Calculated properties

Bi2InO4Cl (P4/mmm)
functional: HSE
theoretical direct gap E_g^dir: 3.01 eV

rhombohedral CdAlCl4 (R-3)
functional: r2SCAN+D4
theoretical direct gap E_g^dir: 3.61 eV

tetragonal Tl2VF5 (P4/mmm)
functional: r2SCAN+U
theoretical direct gap E_g^dir: 2.01 eV

trigonal As3SeCl (P31m)
functional: HSE
theoretical direct gap E_g^dir: 1.60 eV

monoclinic Tl2ZnF8 (C2/m)
functional: HSE
theoretical direct gap E_g^dir: 3.17 eV

CsPaF6 (P-31c)
functional: HSE
theoretical direct gap E_g^dir: 6.87 eV

Rb2CuSb (Cmcm)
functional: HSE
theoretical direct gap E_g^dir: 1.79 eV

monoclinic Pr2(CN2)3 (C2/m)
functional: HSE
remark: 4f levels left out
theoretical direct gap E_g^dir: 3.75 eV